Task: estimate the WC result for the (001) face of ScAu$_2$ (I4/mmm) (17.6 Å film) (remark: doubtful: it includes the strain energy of another functional's geometry).
Answer: surface energy per unit area 2.0 J m⁻²

Task: estimate the EAM (force field) result for the (010) face of TiW (Cmmm) (6.8 Å film).
Answer: surface energy per unit area 1.9 J m⁻²

Task: estimate the DFT-r2SCAN result for the (111) face of Cs$_2$SnI$_6$ (Fm$\bar{3}$m) (7.0 Å film) (remark: doubtful: it includes the strain energy of another functional's geometry).
Answer: surface energy per unit area 0.1 J m⁻²

Task: estimate the DFT-PBE result for the (001) face of scheelite-type SrMoO$_4$ (6.1 Å film).
Answer: surface energy per unit area 0.4 J m⁻²

Experiment gives NbC (Fm-3m) a mean surface energy of 2.35 J/m².
Q: What does PET-OMat-S (machine-learned potential) give for the (001) face of rock salt NbC (Fm$\bar{3}$m) (11.1 Å film)?
A: The surface energy per unit area is 1.1 J m⁻².

Task: estimate the DFT (LDA) result for the (11$\bar{2}$0) face of beta-Nb$_2$N (7.8 Å film).
Answer: surface energy per unit area 3.4 J m⁻²

Task: estimate the SevenNet-0 (machine-learned potential) result for the (100) face of ordered VSe$_{0.5}$S$_{0.5}$ (Pmmn) (4.8 Å film).
Answer: surface energy per unit area 0.8 J m⁻²

Task: estimate the DFT-PBEsol result for the (001) face of Pt2Mo-type VNi$_2$ (11.1 Å film) (remark: doubtful: it includes the strain energy of another functional's geometry).
Answer: surface energy per unit area 3.1 J m⁻²

Task: estimate the MACE-MPA-0+D3(BJ) (machine-learned potential) result for the (010) face of ordered Sn$_{0.5}$Ge$_{0.5}$O$_2$ (Cmmm) (6.6 Å film).
Answer: surface energy per unit area 1.2 J m⁻²

In the lab, NaCl (Fm-3m) shows a surface energy of 0.3 J/m² (experimental).
Task: estimate the PBE+D3 result for the (110) face of rock salt NaCl (Fm$\bar{3}$m) (6.0 Å film) (remark: doubtful: it includes the strain energy of another functional's geometry).
Answer: surface energy per unit area 0.5 J m⁻²

In experiments on Al (Fm-3m), the mean surface energy is 0.98 J/m² (solid-vapor surface).
Task: estimate the CHGNet 0.3.0 (machine-learned potential) result for the (0001) face of dhcp Al (16.2 Å film).
Answer: surface energy per unit area 0.4 J m⁻²

Task: estimate the PET-OMAD-S (machine-learned potential) result for the (010) face of ordered Ta$_{0.5}$Nb$_{0.5}$Ga$_3$ (C2/m) (7.7 Å film).
Answer: surface energy per unit area 1.5 J m⁻²

Experiment gives ZrC (Fm-3m) a mean surface energy of 0.9 J/m².
Q: What does DFT-PBEsol give for the (001) face of rock salt ZrC (Fm$\bar{3}$m) (11.7 Å film)?
A: The surface energy per unit area is 1.8 J m⁻².

Task: estimate the DFT-PBEsol result for the (10-10) surface of CoAg (R-3m) (6.2 Å film).
Answer: surface energy per unit area 1.3 J m⁻²

Task: estimate the DFT-PBEsol result for the (110) face of LaVN$_2$F$_2$ (Imma) (5.3 Å film).
Answer: surface energy per unit area 0.6 J m⁻²

Task: estimate the DFT-PBE result for the (100) face of ordered Ga$_{0.6}$Al$_{0.4}$As$_{0.6}$Sb$_{0.4}$ (I$\bar{4}$m2) (6.3 Å film).
Answer: surface energy per unit area 0.6 J m⁻²

Task: estimate the DFT-PBE result for the (100) face of ZrCuSiP (P4/nmm) (7.1 Å film) (remark: doubtful: it includes the strain energy of another functional's geometry).
Answer: surface energy per unit area 1.8 J m⁻²

Task: estimate the SCAN result for the (110) face of sphalerite-type CdTe (11.7 Å film) (remark: doubtful: it includes the strain energy of another functional's geometry).
Answer: surface energy per unit area 0.3 J m⁻²

Q: What does MACE-MPA-0 (machine-learned potential) give for the (100) face of Ga$_2$AlSb$_3$ (Imm2) (6.6 Å film)?
A: The surface energy per unit area is 0.5 J m⁻².

Task: estimate the PET-MAD-S 1.6 (machine-learned potential) result for the (010) face of ordered W$_{0.25}$Mo$_{0.75}$ (Cmmm) (8.9 Å film).
Answer: surface energy per unit area 3.1 J m⁻²

Task: estimate the DFT-PBE result for the (10$\bar{1}$1) face of NbFe$_6$Ge$_6$ (P6/mmm) (3.8 Å film).
Answer: surface energy per unit area 1.3 J m⁻²

Task: estimate the rev-vdW-DF2 result for the (010) face of AuCuSn$_2$ (Pnnm) (14.6 Å film) (remark: doubtful: it includes the strain energy of another functional's geometry).
Answer: surface energy per unit area 0.8 J m⁻²

As measured, Al2O3 (R-3c) has a mean surface energy of 1 J/m² (from equilibrium with liquid nickel, sessile drop).
Q: What does DFT-PBE give for the (0001) face of α-Al$_2$O$_3$ (4.4 Å film)?
A: The surface energy per unit area is 1.7 J m⁻².

In the lab, Ag (Fm-3m) shows a mean surface energy of 1.1 J/m².
Task: estimate the MEAM (force field) result for the (001) face of Ag (Fm$\bar{3}$m) (10.1 Å film).
Answer: surface energy per unit area 1.0 J m⁻²